Simulation summary

Formula & Symmetry & Functional & Modulus of rigidity [GPa] & Young's modulus of elasticity [GPa] & Lateral contraction ratio ν & Volumetric mass density [g cm⁻³] & Bulk modulus B [GPa] & Universal anisotropic index \\
\hline
triclinic Mn7F18 & P-1 & r2SCAN+U & 14.6 & 37.1 & 0.27 & 3.20 & 23.8 & 2.2 \\
orthorhombic CrRu5 & Amm2 & DFT-r2SCAN & 174 & 434 & 0.25 & 11.5 & 286 & 0.04 \\
CaPd4P3 & P4/mmm & DFT-r2SCAN & 46.4 & 125 & 0.35 & 7.18 & 135 & 0.11 \\
Na2Ti3O7-type lithium trititanate & - & DFT-r2SCAN & 58.1 & 147 & 0.26 & 3.43 & 90.0 & 0.95 \\
monoclinic Ca2AlTaO6 & P21/c & DFT-r2SCAN & 113 & 283 & 0.25 & 5.76 & 192 & 0.07 \\
cubic Sc4Ir7Ge6 & Im-3m & DFT-r2SCAN & 112 & 282 & 0.26 & 12 & 193 & 0.00 \\
trigonal YBiWO6 & P-31c & DFT-r2SCAN & 62.4 & 162 & 0.30 & 7.57 & 120 & 0.72 \\
rhombohedral Mn2Co4GaSi & R-3m & DFT-r2SCAN & 119 & 301 & 0.27 & 8.27 & 218 & 0.85 \\
tetragonal PtAg2Zn & P4/mmm & DFT-r2SCAN & 47.7 & 129 & 0.35 & 12.6 & 145 & 1.0 \\
orthorhombic Y2PtAg & Pmc21 & DFT-r2SCAN & 28.4 & 77.2 & 0.36 & 8.60 & 89.0 & 0.17 \\
orthorhombic CuGe2As3 & Imm2 & DFT-r2SCAN & 41.8 & 105 & 0.26 & 5.45 & 72.0 & 0.46 \\
cubic MgRuRhSb & F-43m & DFT-r2SCAN & 84.9 & 219 & 0.29 & 9.45 & 176 & 0.12 \\